Calculated properties

According to r2SCAN+U, by a search for non-collinear orders, Rh$_{2}$Ga$_{3}$FeCu$_{4}$O$_{11}$ in P3m1 has a total magnetic moment allowing for noncollinear order of 0.00 μB per formula unit.
According to r2SCAN+U, iron gallium oxide (Fe$_{21}$Ga$_{7}$O$_{40}$) in P1 has a B$_{0}$ of 183 GPa.
According to DFT-r2SCAN, Ca2RuO5 in P-1 has a volume per atom of 15.6 Å³ per atom.
According to DFT-r2SCAN, palladium niobium oxide (PdNbO$_{4}$) in I4/mcm has a mass per unit volume of 7.02 g cm⁻³, a signed distance to the hull of all other phases (positive above) of 151 meV per atom and a cohesive energy of the solid of 5.40 eV atom⁻¹.
According to DFT-r2SCAN, Al$_{6}$FeCrZrHf$_{3}$ in Pm has a magnetic moment of 0.00 μB/atom.
At the DFT-r2SCAN level, a (010) slab of RbLiN$_{2}$O$_{6}$ in Pc shows a surface energy σ of 0.20 J/m2.
According to r2SCAN+U, CdMn3Ti2O8 in C2221 has a max. atomic moment of 4.18 μ_B, a magnetization of 0.00 T and an energy by which FM order is favored over the best competing order of -29 meV per magnetic atom.
According to DFT-r2SCAN, TcTe$_{2}$O$_{6}$ in P4bm has a magnetic moment of 0.00 μB/atom.
At the DFT-r2SCAN level, Zn2InN in P3 shows a mass per unit volume of 7.08 g cm⁻³, a signed distance to the hull of all other phases (positive above) of 64 meV per atom, a cohesive energy of the solid of 2.52 eV atom⁻¹ and an electronic DOS g(E$_{F}$) of 0.15 per eV per atom.
At the DFT-r2SCAN level, lanthanum molybdenum oxide (La$_{3}$MoO$_{6}$) in P1 shows a mass per unit volume of 6.02 g cm⁻³, a signed distance to the hull of all other phases (positive above) of 45 meV per atom and a cohesive energy of the solid of 6.70 eV atom⁻¹.
According to r2SCAN+U, MnAlO2(BO3) in P21/c has a max. atomic moment of 2.57 μ_B, a magnetization of 0.52 T and an energy by which FM order is favored over the best competing order of 2 meV per magnetic atom.
At the r2SCAN+U level, the (010) surface of NiFe2O4 in Pmma (remark: may be polar) shows a surface energy σ of 1.78 J/m2.